Simulation summary

formula	space group	system	method	result
RbLiSnO2	C2/m	119Sn Mössbauer spectrum	r²SCAN+rVV10	Sn isomer shift relative to CaSnO3 or SnO2 2.30 mm/s; tin quadrupole splitting Δ 2.45 mm/s; electric field gradient V_zz at Sn -29.5 ×10²¹ V/m²; asymmetry parameter of the electric field gradient at Sn 0.12
cubic ScMgIrSn	F-43m	119Sn Mössbauer resonance	r2SCAN	Sn isomer shift relative to CaSnO3 or SnO2 1.27 mm/s; tin quadrupole splitting Δ 0.00 mm/s
AuSnSe2	R-3m	119Sn Mössbauer spectrum	r2SCAN	Sn isomer shift relative to CaSnO3 or SnO2 2.85 mm/s; tin quadrupole splitting Δ -0.03 mm/s; electric field gradient V_zz at Sn 0.31 ×10²¹ V/m²; asymmetry parameter of the electric field gradient at Sn 0.00
hexagonal La6GaSn2	P-62m	119Sn Mössbauer resonance	r2SCAN	Sn isomer shift relative to CaSnO3 or SnO2 1.88 mm/s; tin quadrupole splitting Δ -0.42 mm/s; electric field gradient V_zz at Sn 5.11 ×10²¹ V/m²; asymmetry parameter of the electric field gradient at Sn 0.00
Mg5Ga4Sn	P4/mmm	119Sn Mössbauer spectrum	r2SCAN	Sn isomer shift relative to CaSnO3 or SnO2 2.38 mm/s; tin quadrupole splitting Δ 0.62 mm/s; electric field gradient V_zz at Sn -7.46 ×10²¹ V/m²; asymmetry parameter of the electric field gradient at Sn 0.00
tetragonal Ag2ZnSn	P4/mmm	119Sn Mössbauer resonance	r2SCAN	Sn isomer shift relative to CaSnO3 or SnO2 2.22 mm/s
triclinic FrSnS3	P-1	119Sn Mössbauer resonance	r²SCAN+rVV10	Sn isomer shift relative to CaSnO3 or SnO2 1.22 mm/s; tin quadrupole splitting Δ 0.54 mm/s; electric field gradient V_zz at Sn -6.44 ×10²¹ V/m²; asymmetry parameter of the electric field gradient at Sn 0.16
tetragonal Pt9Al2Sn	P4/mmm	119Sn Mössbauer resonance	r2SCAN	Sn isomer shift relative to CaSnO3 or SnO2 1.52 mm/s; tin quadrupole splitting Δ -0.32 mm/s; electric field gradient V_zz at Sn 3.84 ×10²¹ V/m²; asymmetry parameter of the electric field gradient at Sn 0.00
rhombohedral CaTiSn(PO4)3	R3c	119Sn Mössbauer resonance	r2SCAN	Sn isomer shift relative to CaSnO3 or SnO2 -0.27 mm/s; tin quadrupole splitting Δ -0.01 mm/s; electric field gradient V_zz at Sn 0.12 ×10²¹ V/m²; asymmetry parameter of the electric field gradient at Sn 0.00
Sr3SnN	P-1	119Sn Mössbauer spectrum	r²SCAN+rVV10	Sn isomer shift relative to CaSnO3 or SnO2 1.89 mm/s; tin quadrupole splitting Δ -1.44 mm/s; electric field gradient V_zz at Sn 15.8 ×10²¹ V/m²; asymmetry parameter of the electric field gradient at Sn 0.80
monoclinic CeSn2I8	C2/m	119Sn Mössbauer resonance	r²SCAN+rVV10	Sn isomer shift relative to CaSnO3 or SnO2 3.68 mm/s; tin quadrupole splitting Δ 1.77 mm/s; electric field gradient V_zz at Sn -20.5 ×10²¹ V/m²; asymmetry parameter of the electric field gradient at Sn 0.49
tetragonal Sc2CoSn2	I41/amd	119Sn Mössbauer resonance	r2SCAN	Sn isomer shift relative to CaSnO3 or SnO2 1.73 mm/s; tin quadrupole splitting Δ 1.28 mm/s; electric field gradient V_zz at Sn -15.1 ×10²¹ V/m²; asymmetry parameter of the electric field gradient at Sn 0.33
orthorhombic Y4SnCSb	Cmcm	119Sn Mössbauer resonance	r2SCAN	Sn isomer shift relative to CaSnO3 or SnO2 1.73 mm/s; tin quadrupole splitting Δ 0.56 mm/s; electric field gradient V_zz at Sn -6.79 ×10²¹ V/m²; asymmetry parameter of the electric field gradient at Sn 0.03
rhombohedral PbSnTe2	R3m	119Sn Mössbauer resonance	r²SCAN+rVV10	Sn isomer shift relative to CaSnO3 or SnO2 3.46 mm/s; tin quadrupole splitting Δ 0.15 mm/s; electric field gradient V_zz at Sn -1.85 ×10²¹ V/m²; asymmetry parameter of the electric field gradient at Sn 0.00
tetragonal CaCu4Sn2	I4/mcm	119Sn Mössbauer resonance	r2SCAN	Sn isomer shift relative to CaSnO3 or SnO2 1.57 mm/s; tin quadrupole splitting Δ 0.73 mm/s; electric field gradient V_zz at Sn -8.44 ×10²¹ V/m²; asymmetry parameter of the electric field gradient at Sn 0.56
Ba2SrGa2Sn2	Immm	119Sn Mössbauer spectrum	r2SCAN	Sn isomer shift relative to CaSnO3 or SnO2 1.92 mm/s; tin quadrupole splitting Δ 0.94 mm/s; electric field gradient V_zz at Sn -10.4 ×10²¹ V/m²; asymmetry parameter of the electric field gradient at Sn 0.76